Calculated properties

AlN(10-10), with one NH2 on each top Al and one H on each top N, band of the rock of CH3 bonded to N (mixed with the rock of CH3 bonded to C; the 2nd highest in wavenumber of 3 such; 5 modes per cell) at the reacting site after the step N-H* + Hf(NEtMe)4 → N-Hf(NEtMe)3* + HNEtMe, 0.9 nm² cell | r2SCAN+rVV10 (remark: noisy force constants; the product may have lower forms) | relative contribution of the named vibration to the band 53 %
hydroxylated (-111) face of monoclinic-phase HfO2 with singly coordinated OH at 2.3 nm⁻² and bridging OH at 2.3 nm⁻², band of the bend of OH bonded to two Hf (mixed with the Hf-O stretch of OH bonded to two Hf; the 4th highest in wavenumber of 5 such; one mode per cell) at the reacting site before the step O-H* + O-HfCl3* → (O)2HfCl2* + HCl (earlier: HfCl4 binds at O-H and loses Cl as HCl), 1.3 nm² cell | r2SCAN+rVV10 (remark: less sure, as it couples to atoms that were held) | relative contribution of the named vibration to the band 50 %
amorphous SiO2 with 4.1 OH per nm², band of the skeletal bend at N bonded to two C and Si (mixed with the skeletal bend at Si bonded to two C, N and O; one mode per cell) at the reacting site after the step O-H* + SiMe3(NMe2) → O-SiMe2(NMe2)* + CH4, 1.5 nm² cell | r2SCAN+rVV10 (remark: one small patch, and a learned potential made the glass; noisy force constants; the product may have lower forms; less sure, as it couples to atoms that were held) | relative contribution of the named vibration to the band 43 %
hydroxylated (10-10)-oriented wurtzite ZnO surface with 3.0 × 10¹⁴ terminal OH, 3.0 × 10¹⁴ bridging OH and 3.0 × 10¹⁴ H2O per cm², band of the torsion of OH2 bonded to Zn (mixed with the bend of OH bonded to Zn; 4 modes per cell), 1.3 nm² cell | r2SCAN+rVV10 | relative contribution of the named vibration to the band 77 %
H/Si(110) (H-capped everywhere but the reacting site), band of the wag of SiH2 bonded to two Si (one mode per cell) at the reacting site after the step Si2H6(g) → Si2H5* + H* (at two bonded surface atoms (bare Si and bare Si)), 1.3 nm² cell | r2SCAN+rVV10 (remark: the product may have lower forms) | relative contribution of the named vibration to the band 74 %
H/Ge(110) (H-capped everywhere but the reacting site), band of the bend of GeH bonded to three Ge (mixed with the wag of AsH2 bonded to Ge; 5 modes per cell) at the reacting site after the step AsH3(g) → AsH2* + H* (at two bonded surface atoms (bare Ge and bare Ge)), 1.4 nm² cell | r2SCAN+rVV10 (remark: the product may have lower forms) | relative contribution of the named vibration to the band 79 %
hydroxylated α-Al2O3(0001), with 15.3 bridging OH per nm², band of the antisymmetric Hf-Cl stretch of Cl bonded to Hf (one mode per cell) at the reacting site before the step O-H* + O-HfCl3* → (O)2HfCl2* + HCl (earlier: HfCl4 binds at O-H and loses Cl as HCl), 1.4 nm² cell | r2SCAN+rVV10 (remark: less sure, as it couples to atoms that were held) | relative contribution of the named vibration to the band 77 %
β-Si3N4(0001) with 6.0 NH2/nm² and 6.0 NH/nm², band of the bend of NH bonded to Hf and Si (mixed with the symmetric N-C stretch of CH3 bonded to N; one mode per cell) at the reacting site after the step N-H* + Hf(NMe2)4 → N-Hf(NMe2)3* + HNMe2, 1.5 nm² cell | r2SCAN+rVV10 (remark: the product may have lower forms) | relative contribution of the named vibration to the band 56 %
a-Ta2O5 terminated by OH at an areal density of 4.7 nm⁻², band of the Ta-O stretch of OH bonded to Ta (mixed with the bend of OH bonded to Ta; the lower in wavenumber of 2 such; one mode per cell), 1.3 nm² cell | r2SCAN+rVV10 (remark: one small patch, and a learned potential made the glass; less sure, as it couples to atoms that were held) | relative contribution of the named vibration to the band 75 %
adsorbate-free Ru(0001), band of the umbrella of CH3 bonded to N (mixed with the antisymmetric deformation of CH3 bonded to N; 7 modes per cell) at the reacting site after the step Hf(NMe2)4 → Hf(NMe2)3* + NMe2*, 1.0 nm² cell | r2SCAN+rVV10 (remark: the product may have lower forms) | relative contribution of the named vibration to the band 78 %
hydroxylated β-Ga2O3(010) surface with 5.8 terminal and 5.8 bridging OH groups per nm², band of the antisymmetric Ga-O stretch of OH bonded to two Ga (mixed with the skeletal bend at OH bonded to two Ga; Ga-O stretch of OH bonded to Ga; 8 modes per cell), 1.4 nm² cell | r2SCAN+rVV10 (remark: noisy force constants; less sure, as it couples to atoms that were held) | relative contribution of the named vibration to the band 57 %